DFT results

tetragonal CaLa₂YCo [P4/mmm, #123] was studied in r²SCAN, where its plasma frequency equals 3.01 eV, its rms Fermi velocity equals 3.05 ×10⁵ m/s, its resistivity times mean free path equals 18.1 ×10⁻¹⁶ Ω m², its lowest plasma frequency equals 2.95 eV, its highest plasma frequency equals 3.14 eV and its resistivity times mean free path along best axis equals 16.1 ×10⁻¹⁶ Ω m². Within r2SCAN+SOC, triclinic C₁₄H₃₂N₆ [P1̄, #2] is found to have a r2SCAN gap with the coupling of 4.25 eV. Within r²SCAN, monoclinic Zr₂TiNi₃PdAs₄ [Pm, #6] is found to have a states at the Fermi level of 0.16 per eV per atom. monoclinic BaAg₃Si₂ [C2/m, #12] was studied in r²SCAN, where its reflectance (450 nm) equals 39 %, its reflectance (550 nm) equals 45 %, its reflectance (633 nm) equals 51 % and its reflectance (650 nm) equals 53 %.